ordered Ta0.25Nb0.75C (#65) was studied in DFT-PBE, where its volume per atom equals 11.3 A^3/atom.
NaAg2NbS4 (#121) was studied in RPBE, where its electron band mass equals 0.45 m₀.